Calculated properties

## KRbZrCl4Br2 (space group I-4)
MS2 results
remark: doubtful: it includes the strain energy of another functional's geometry
energy of mixing from Rb2ZrCl4Br2 and K2ZrCl4Br2 in the I4/m structure: 1.229 meV/atom